Simulation summary

At the DFT (r2SCAN) level, a Mn atom occupying a Ni lattice site (site 1 of 4) in tetragonal Fe₄Pt₃Ni₇ (space group P4/mmm) (14.3% Mn-doped) shows a DOS near EF (about ±0.4 eV) of 0.793 states/eV per atom, a spin polarisation near the Fermi level of -48.62 %, a total spin magnetic moment of the cell of 20.58 Bohr magnetons and a largest local magnetic moment (spin contribution) of 3.743 Bohr magnetons.
At the DFT (PBEsol) level, a Ge atom occupying an As lattice site (4-fold site) in orthorhombic La₂Rh₄NiAs₃ (space group C222) (site fraction 1/9) (remark: doubtful: it relaxed to a cell whose proportions differ from the given one's by over 8%) shows a DOS near EF (about ±0.4 eV) of 0.825 states/eV per atom, a spin polarisation near the Fermi level of -2.82 %, a total spin magnetic moment of the cell of 0.629 Bohr magnetons and a largest local magnetic moment (spin contribution) of 0.143 Bohr magnetons.